orthorhombic CN4Si2 in Aea2, orthorhombic, Ru dopant on a C site (RuC), growth conditions Δμ_Ru = 0 eV and Δμ_C = 0 eV, measured from the elemental solids or gases
functional: r²SCAN with HSE06 band edges
remark: the host itself is unstable; the chemical potentials are unsure; not converged with the cell's size; an unsure finite-size correction; not checked against measurements
ΔEf(q = -3) with the Fermi energy at the VBM: 17.17 eV
ΔEf(q = -4) with the Fermi energy at the VBM: 22.64 eV

six-coordinate site of α-AlF3(01-12), reaction Al(SCH3)* + 2 F* → Al vacancy + AlF2(SCH3)(g) at a top Al atom (originally bonded to 6 F), simulation cell with a 1.92 nm² cross-section parallel to the surface
functional: RPBE//r²SCAN+rVV10
remark: not checked against measurements
etch product desorption energy: 2.90 eV

cubic Mo3Si in Pm-3n, cubic, Cl at an interstitial site (Cl_i), in equilibrium with Cl2 at 1 bar, compound phases excluded
functional: r²SCAN+rVV10 on rescaled r²SCAN geometries
remark: not checked against measurements
common logarithm of the equilibrium Cl-to-host atom ratio in solid solution at 100 °C: -106.7
common logarithm of the equilibrium Cl-to-host atom ratio in solid solution at 400 °C: -61.1
common logarithm of the equilibrium Cl-to-host atom ratio in solid solution at 800 °C: -39.9

LaCl3(10-10), reaction La(HCOO)* + Cl* + HCOOH(g) → La(HCOO)2* + HCl(g) at a top La atom (originally bonded to 8 Cl), 1.96 nm² cell
functional: rev-vdW-DF2//r²SCAN+rVV10
remark: not checked against measurements
ΔE_uptake of the ligand: -0.06 eV

In-Ga-Zn oxide (amorphous, 1:1:4 metal atomic ratio), H on metal at an O vacancy holding two H (charge +2)
functional: LAK on r²SCAN geometries
remark: such values missed their lab check, which had only other elements; a learned potential made the glass; some sites aren't minima in HSE06
average absolute value of C_Q(²H) across 6 sites: 0.051 MHz
lowest absolute value of C_Q(²H) across 6 sites: 0.041 MHz
largest absolute ²H quadrupole coupling constant C_Q among 6 sites: 0.065 MHz
1σ scatter of absolute ²H C_Q values over 6 sites: 0.010 MHz

α-cristobalite SiO2(101) surface with 4.9 single silanol groups per nm², surface O atom (bonded to Si, and to V of the adsorbate; 0.1 Å above the adsorbate-free surface's top heavy atom) beside the adsorbed product of the step O-VOCl2* + NH3 → O-VOCl(NH2)* + HCl (earlier: VOCl3 binds at O-H and loses Cl as HCl), at a coverage of 0.61/nm²
functional: HSE06 ΔSCF on r²SCAN+rVV10 geometries
remark: its lab check passed, but had no case like this; the product may have lower forms
EB(O 1s) (adsorbate-free surface E_vac = 0, calibrated to one experimental line): 537.52 eV
ΔEB(O 1s) relative to the substrate line: -0.43 eV

In-Ga-Zn oxide (amorphous, 2:1:2 metal atomic ratio), O atom (bonded to 1 Ga and 3 Zn; 3.65 Å from the defect) at interstitial H (charge -1; as H on metal; nearest metals Zn at 1.7 Å, Zn at 1.7 Å, In at 3.2 Å, In at 3.2 Å and Zn at 3.5 Å)
functional: LAK on r²SCAN geometries
remark: such values missed their lab check; a learned potential made the glass; usually not the lowest form at this charge; the sign means little, as η is near 1
C_Q(¹⁷O): -2.85 MHz

beta-N4Si3, P-Hf pair (PSi–HfSi), minimum-energy configuration at every charge state
functional: HSE06
remark: not checked against measurements
lowest principal value of the force dipole tensor at defect charge q = -1, Fermi level at the top of the valence band (positive when it dilates the crystal): 3.9 eV
elastic dipole P_mid (intermediate eigenvalue, positive for outward expansion of the crystal), charge -1, EF = VBM: 17.4 eV
P1 in the -1 charge state for EF = Ev (elastic dipole principal values ordered P1 ≥ P2 ≥ P3, positive for dilatation of the crystal): 39.3 eV

cubic BAs in F-43m, Sc on B's site, in its lowest form at each charge
functional: r2SCAN
remark: not checked against measurements
minimum principal component of the elastic dipole tensor for q = 0 (positive = expansive): 1.1 eV
second-largest principal component of the elastic dipole tensor for charge state 0 (positive if the defect expands the lattice): 24.2 eV
maximum eigenvalue of the elastic dipole tensor Pij for q = 0 (positive = expansive): 24.2 eV

SiHC(CH3)(NCH3)2(ads) → SiC(CH3)(NCH3)2(ads) + H(ads) on the Co(0001) surface
functional: r²SCAN+rVV10//rev-vdW-DF2
remark: the same calculation in rev-vdW-DF2 missed its lab check; its magnetic state may differ from rev-vdW-DF2's
transition-state energy relative to the adsorbed reactant: 0.11 eV

Si3Ge:S (P-4m2, [S] = 7.5×10²⁰ cm⁻³, 2.08% of Si sites), ordered alloy, periodic neutral dopants, site beside 2 Si and 2 Ge, undoped r2SCAN lattice, site symmetry mm2
functional: r2SCAN
remark: not checked against measurements; another form is close in energy, and other methods may prefer it
average bond length around S: 2.498 angstrom
shortest nearest-neighbour bond length at the sulfur atom: 2.391 angstrom
max. S NN distance: 2.605 angstrom
magnitude of the S off-centring from the lattice site: 0.07 angstrom
mean bond distance between the atom to be replaced and its first neighbours in the perfect host crystal: 2.379 angstrom
direction-averaged linear strain of the lattice at zero stress: 0.014 %

a free-standing (101) film of 6 cation layers cut from tetragonal (P42/nmc) HfO2, indexed on a 3.6 × 3.6 × 5.2 Å cell, with 2 H2O taken up on each face, doped with 2 Gd for Hf and 1 O vacancy per 45 Å² cell, dopants in the outermost cation layer at the face with the lower vacuum level before doping
functional: one-shot HSE06 on r²SCAN+rVV10 orbitals and geometries
remark: not checked against measurements; includes the doped film's leaving its phase; sensitive to the arrangement of H; the k-mesh can miss a band edge; 4f levels left out
IE at the face with the higher vacuum level in the undoped film: 7.72 eV
ionisation potential at the surface with the lower vacuum level before doping: 4.45 eV
electron affinity at the face with the higher vacuum level before doping: 4.17 eV
electron affinity at the face with the lower vacuum level before doping: 0.90 eV
calculated band gap (counting any surface states): 3.6 eV

H adatom added to Ni/Si-terminated NiSi(111) precovered with H at 2.6 nm⁻², 1.16 nm² of surface per periodic cell
functional: RPBE//rev-vdW-DF2
remark: the same calculation in rev-vdW-DF2 missed its lab check on clean surfaces
formation energy with H2(g) as the reference state: -0.10 eV
adsorption energy relative to that on the clean surface (positive = destabilized): 0.43 eV

S at the (21-31) twin boundary in hcp Ru, solute concentration at the boundary of 1 atom/0.93 nm²
functional: r2SCAN
remark: not checked against measurements; the host has moments that may be an artifact
free-surface segregation energy, ΔE_seg^FS, relative to substitutional solute in bulk Ru, for the lowest-energy site on either fracture surface (negative = segregation favored): -5.10 eV

(111) facet of MgO, hydroxylated to 13.1 bridging OH per nm², C atom (in C5H7O2, which has no bond to the surface; bonded to O and 2 C; one of 2 alike) of reacted acetylacetone (enol) (split into C5H7O2 (with no bond to the surface) and H (on O)), at a coverage of 1.09/nm²
functional: r²SCAN on r²SCAN+rVV10 geometries
remark: other products may be lower; less sure, as electrons probably drifted into a level that the hole pulls down
Bader charge on C in the core-hole state, including the charge of the hole: -0.32 e
increase in the adsorbate's Bader electron population with the core hole (an overestimate of the charge transfer): 0.12

zincblende GaP, vacancy-N pair (VGa–NP), -3 charge state, C_3v configuration
functional: RPBE at r²SCAN's lattice
average N–Ga bond length (3 bonds of the defect N, 64-site supercell, single k-point): 1.930 angstrom

hexagonal B2Ti in P6/mmm, hexagonal, vacancy-assisted Sc migration, substituting for Ti, as a complex with a vacant Ti site
functional: r2SCAN
QTAIM charge of Sc in the ground-state configuration: 1.53 e
magnetic moment of Sc in the lowest-energy state: 0 Bohr magnetons
relaxation volume in the lowest-energy state: 2.0 Å³
closest Sc-B contact in the lowest-energy structure: 2.40 angstrom
closest Sc-Ti contact in the lowest-energy structure: 3.03 angstrom

amorphous In-Ga oxide (In:Ga = 1:5), O atom (bonded to 3 Ga; to 1 In and 3 Ga without the defect; 2.95 Å from the defect) at an O vacancy with one H 4.1 Å away (charge +1; as H on metal; the missing O was bonded to 3 Ga; the metals nearest to the vacant site are Ga at 2.2 Å, Ga at 2.6 Å, Ga at 2.9 Å, Ga at 3.1 Å and Ga at 3.1 Å)
functional: HSE06 on r²SCAN geometries
remark: such values missed their lab check; a learned potential made the glass
C_Q(¹⁷O): 4.48 MHz

splitting of surface-bound HCHO into surface-bound CH2 and O on the iridium (111) surface already carrying 1.9 ethylcyclopentadienyl ligands per square nanometer, 1.61 nm² of surface per periodic cell
functional: harmonic transition-state theory on optB88-vdW//rev-vdW-DF2
remark: the same calculation in rev-vdW-DF2 missed its lab check on clean surfaces' barriers; any barrier to entering the layer is left out
common logarithm of the reaction probability per surface collision from the gas phase at 300 °C, layer blocking not included: -4.1

oxidative addition reaction RuCl2(CO)2 + CH4 → RuH(CH3)Cl2(CO)2 in the gas phase
functional: CCSD(T)//ωB97X-D3(BJ)
remark: the same calculation in ωB97M-V missed its lab check on transition metals' reaction enthalpies; a species has a lower, rearranged form
enthalpy change from reactants to products at 298 K: 61.3 kJ/mol

amorphous In-Zn mixed oxide with a molar In-to-Zn ratio of 2:1, O atom (neighbours Zn at 1.95 Å (which has 4 O), In at 2.09 Å (6 O), In at 2.11 Å (6 O)), defect-free, melt-quenched sample 2, broadened by 1 eV, energy scale aligned to the experimental peak of ZnO
functional: r²SCAN with half a core hole
remark: such values missed their lab check; a learned potential made the glass
E_onset (O K-edge, σ = 0.25 Mb): 530.70 eV
centroid energy of the O K-edge absorption spectrum between 528 and 548 eV: 538.66 eV
O K-edge XANES peak energy (peak 1 of 4): 532.6 eV
energy of the 2nd of 4 maxima in the oxygen K-edge X-ray absorption spectrum: 538.7 eV
hν at O K-edge XAS peak 3 of 4: 540.9 eV
O K-edge XAS peak position (4th of 4 peaks): 545.0 eV

diamond (C), Rh on a lattice site (RhC), charge 0, spin 1/2, about C3v symmetry, nucleus: C with 4 C at 1.49 to 1.56 Å and 1 Rh at 2.49 Å, 1.49 Å from the atom with the most spin, mean of 3 alike
functional: HSE06
smallest-magnitude principal value of the ¹³C hyperfine tensor: -15.8 MHz
principal ¹³C hyperfine coupling constant of intermediate magnitude: -17.3 MHz
largest-magnitude principal component of the carbon-13 HFC tensor: -18.4 MHz
core contribution to A_iso(¹³C): 2.44 MHz

tetragonal ordered AlSb0.5As0.5 in P-4m2, tetragonal, W dopant on an Al site (WAl), ordered alloy
functional: r²SCAN+rVV10
dNN(W–As) at q = +1: 2.49 angstrom
W dopant offset from the lattice site at q = +1: 0.09 angstrom
dNN(W–As) at q = 0: 2.52 angstrom
W dopant offset from the lattice site at q = 0: 0.22 angstrom

clean Ge(001)-(2×1) surface, band of the bend of GeH bonded to B and two Ge (mixed with the Ge-B stretch of BH2 bonded to two Ge; skeletal bend at GeH bonded to B and two Ge; the lower in wavenumber of 2 such; one mode per cell) at the reacting site after the step BH3(g) → BH2* + H* (at the two atoms of one dimer (bare Ge and bare Ge)), cell covering 2.6 square nanometres
functional: rev-vdW-DF2
remark: other bonds also changed, which the equation doesn't show; the product may have lower forms
harmonic normal-mode frequency: 466 cm^-1